Simulation summary

TiVFeCo [F-43m, no. 216], +1.6% (001) biaxial strain by DFT-PBEsol → net moment 0.43 μB/atom
SrInSn4 [Immm] by MACE-MPA-0 (machine-learned potential) → bulk modulus 34 GPa
C8H18As2O4 [C2/m] by HSE06+D3 → calculated band gap 5.60 eV
TlFeSe2 [C2/m, no. 12], uniaxial [010] strain of -3% by PBEsol+DMFT (remark: not the ground state) → largest lasting moment of a d shell in the paramagnet 0.960 μB, largest instantaneous moment of a d shell 2.045 μB, mass enhancement of the quasiparticles 1.964